DFT results

Ca2PI in R-3m was studied in a fit to the RPA's screening (on r²SCAN's bands), where its range-separation parameter μ equals 1.20 Å⁻¹.